Computed values

[HSE06 hybrid DFT] non-crystalline Al₂O₃ layer over a non-crystalline SiO₂ underlayer, Si atom (bonded to 3 O at 1.62 to 1.65 Å; 1.9 Å from the defect's centre; 6.4 Å into the amorphous SiO2 from the other interface) at an O vacancy (charge +1; spin moment 1 μB; 5.9 Å into the amorphous SiO2 from the interface) in a stack (remark: one small model of the interface): ground-state intrinsic atomic orbital charge q_IAO of Si = 1.39 e
[HSE06 hybrid DFT] Si₃N₄ on polar Al₀.₂₅Ga₀.₇₅N surfaces, Si atom (bonded to 3 N at 1.70 to 1.75 Å; 0.0 Å from the defect's centre; 5.1 Å into the amorphous Si3N4 from the interface at the N face (000-1) of Al0.25Ga0.75N) at a Si dangling bond (backed by three N) (charge 0; spin moment 1 μB; 5.1 Å into the amorphous Si3N4 from the interface at the N face (000-1) of Al0.25Ga0.75N) in a stack (remark: one small model of the interface): ground-state intrinsic atomic orbital charge q_IAO of Si = 1.09 e
[HSE06 hybrid DFT] SiO2 on Si(001), Si atom (bonded to 1 S at 2.18 Å and 3 Si at 2.33 to 2.41 Å; bonded to the added S; 0.8 Å into the Si from the interface) at a Si dangling bond (backed by three Si, a model of the Pb1 centre) with added S (charge +1; at the interface) in a stack (remark: one small model of the interface): ground-state intrinsic atomic orbital charge q_IAO of Si = 0.11 e
[HSE06 hybrid DFT] Si₃N₄ layer on the (001) surface of silicon, Si atom (bonded to 1 N at 1.82 Å and 2 Si at 2.36 to 2.45 Å; 3.2 Å from the defect's centre; 1.0 Å into the Si from the interface) at an N vacancy with added H (charge 0; 0.3 Å into the amorphous Si3N4 from the interface) in a stack (remark: one small model of the interface; atoms move off their sites): ground-state intrinsic atomic orbital charge q_IAO of Si = 0.37 e